Calculated properties

Crystal, Symmetry, Case, Functional, Remark, A_iso(²⁰⁹Bi) [MHz], Anisotropic ²⁰⁹Bi hyperfine constant b (A∥ = a + 2b) [MHz]
alpha-quartz SiO2, "P3221, No. 154", "bismuth-for-silicon substitution, charge 0, spin 1/2, about C1 symmetry, nucleus: Bi with 4 O at 2.02 to 2.11 Å, part of the defect, 2.11 Å from the atom with the most spin", DD-PBE0 on HSE06 geometries, the isotropic part lacks core polarization, 23582, -90.9